Calculated properties

With r²SCAN, we obtain for Hf4GaSnN2 (P-6m2) a per-atom electron population of the occupied Hf(5d) states of 2.8, an occupied Hf 5d band center relative to the Fermi level of -3.35 eV, a per-atom electron population of the occupied Ga(4s) states of 1.1, an occupied Ga 4s band center relative to the Fermi level of -6.56 eV, a per-atom electron population of the occupied Ga(4p) states of 2.2 and an occupied Ga 4p band center relative to the Fermi level of -2.86 eV.
With r²SCAN+rVV10, we obtain for CsRb3K4Br8 (R-3m) a per-atom electron population of the occupied Br(4p) states of 5.8 and a centroid of the occupied Br 4p PDOS (E_VBM = 0) of -0.44 eV.